DFT results

Ba3(AsO4)2(0001) surface in R-3m, rhombohedral by r2SCAN+rVV10 → ionization energy 4.89 eV
ScAlN2(110) surface in Pmc21, orthorhombic by r²SCAN → ionization energy 4.43 eV
Na2CdSnS4(100) surface in I-4, tetragonal by r²SCAN → ionization energy 6.12 eV
ZnIn2SnSb4(102) surface in I-42m, tetragonal by r2SCAN+rVV10 → ionization energy 4.69 eV
SiSb(20-1) surface in C2/m, monoclinic by r2SCAN+D4 → ionization energy 4.98 eV
rocksalt RbBr(100) surface by r²SCAN → ionization energy 6.13 eV
Li3Zn3ScTi5O16(001) surface in P21, monoclinic by r²SCAN → ionization energy 6.65 eV
Ca3CoNb2O9 in P21/c, (001) surface by r²SCAN → ionization energy 4.01 eV
Rb4PaO5(110) surface in I4, tetragonal by r²SCAN → ionization energy 2.98 eV
BaZn2Si2O7(110) surface in Cmcm, orthorhombic by r²SCAN → ionization energy 6.53 eV
Mn(BF4)F(110) surface in C2/c, monoclinic by r2SCAN+U → ionization energy 8.08 eV
V5S8(11-1) surface in C2/m, monoclinic by r2SCAN+rVV10 → ionization energy 5.44 eV